{"formula": "amorphous Hf57Al43 oxide", "xc": "r2SCAN+rVV10", "remark": "a learned potential made the glass; this method failed its lab check; its conductivities tend to be low", "Allen-Feldman thermal conductivity at 300 K [W/(m K)]": 0.880, "thermal diffusivity at 300 K [mm²/s]": 0.341}
{"formula": "amorphous Si64Al36 oxide", "xc": "r2SCAN+rVV10", "remark": "a learned potential made the glass; this method failed its lab check; its conductivities tend to be low", "Allen-Feldman thermal conductivity at 300 K [W/(m K)]": 0.920, "thermal diffusivity at 300 K [mm²/s]": 0.509}